First-principles data

Formula & Space group & Method & Result \\
\hline
triclinic GeSnSiC3 & P1 & r2SCAN & mean distance from Sn to its 2 nearest neighbours 2.201 Å \\
monoclinic SnGeTa2O6 & C2 & r2SCAN & mean distance from Sn to its 2 nearest neighbours 2.274 Å; mean distance from Ge to its 2 nearest neighbours 2.162 Å \\